According to HSE06 on r2SCAN geometries, an O atom (bonded to 3 In and 1 Ga; 3.71 Å from the defect) at interstitial H (charge -1; as a hydroxyl; nearest metals Zn at 2.4 Å, Ga at 2.6 Å, In at 2.7 Å, In at 2.8 Å and Ga at 3.0 Å) in amorphous InGaZnO_x (In/Ga/Zn molar ratio 2/3/1) (remark: such values missed their lab check; a learned potential made the glass; it may ionize in a larger cell; metals trap two of the electrons, and in HSE06 such forms are almost never as stable as charge +1; the sign means little, as η is near 1) has a ¹⁷O quadrupolar coupling constant C_Q of 3.23 MHz.
According to HSE06 on r2SCAN geometries, an O atom (bonded to 2 Ga and 1 Zn; 2.67 Å from the defect) at an O vacancy holding one H (charge -1; as H on metal; the missing O was bonded to 1 In, 1 Ga and 1 Zn; nearest metals Ga at 1.5 Å, In at 1.8 Å, Zn at 2.3 Å, In at 3.4 Å and Ga at 3.6 Å) in amorphous In-Ga-Zn oxide (In:Ga:Zn = 1:4:1) (remark: such values missed their lab check; a learned potential made the glass; metals trap two of the electrons, and in HSE06 such forms are almost never as stable as charge +1) has a ¹⁷O quadrupolar coupling constant C_Q of 5.37 MHz.